DFT results

PBEsol gives Ga2PAs (P3m1) an elastic constant C33 of 159.4 GPa, an elastic constant C44 of 42.51 GPa, a Poisson's ratio (Hill average) of 0.242, a Vickers hardness (empirical estimate) of 7.254 GPa, a longitudinal speed of sound in a polycrystal of 5.435 km/s and a transverse speed of sound in a polycrystal of 3.173 km/s. r²SCAN gives BaCaZr2O6 (P4/mmm) (on the lattice of BaSrZr2O6) an elastic constant C33 of 316.0 GPa, an elastic constant C44 of 60.98 GPa, a Poisson's ratio (Hill average) of 0.271, a longitudinal speed of sound in a polycrystal of 7.192 km/s, a transverse speed of sound in a polycrystal of 4.029 km/s and an elastic Debye temperature of 546.3 K. PBE gives InGaAl2N4 (P-42m) an elastic constant C33 of 234.4 GPa and an elastic constant C44 of 129.8 GPa. r²SCAN predicts that ZrSF2 (P4/mmm) has an elastic constant C33 of 324.3 GPa, an elastic constant C44 of 22.97 GPa, a Poisson's ratio (Hill average) of 0.302, a longitudinal speed of sound in a polycrystal of 7.000 km/s, a transverse speed of sound in a polycrystal of 3.725 km/s and an elastic Debye temperature of 447.3 K. PBEsol gives WMo3N4 (P-3m1) an elastic constant C33 of 814.1 GPa, an elastic constant C44 of 233.5 GPa, a Poisson's ratio (Hill average) of 0.253, a longitudinal speed of sound in a polycrystal of 7.929 km/s, a transverse speed of sound in a polycrystal of 4.557 km/s and an elastic Debye temperature of 702.5 K. PBEsol gives rhombohedral germanium selenide an elastic constant C33 of 54.31 GPa, an elastic constant C44 of 37.59 GPa, a Poisson's ratio (Hill average) of 0.222, a longitudinal speed of sound in a polycrystal of 4.015 km/s, a transverse speed of sound in a polycrystal of 2.401 km/s and an elastic Debye temperature of 279.7 K. r²SCAN+rVV10 gives Ba3BPO3 (P6_3/mmc) an elastic constant C33 of 60.77 GPa, an elastic constant C44 of 24.93 GPa, a Poisson's ratio (Hill average) of 0.247, a longitudinal speed of sound in a polycrystal of 4.417 km/s, a transverse speed of sound in a polycrystal of 2.558 km/s and an elastic Debye temperature of 301.5 K. PBEsol gives In2GaP3 (I-4m2) an elastic constant C33 of 106.3 GPa, an elastic constant C44 of 48.32 GPa, a Poisson's ratio (Hill average) of 0.279, a Vickers hardness (empirical estimate) of 5.609 GPa, a longitudinal speed of sound in a polycrystal of 5.125 km/s and a transverse speed of sound in a polycrystal of 2.838 km/s.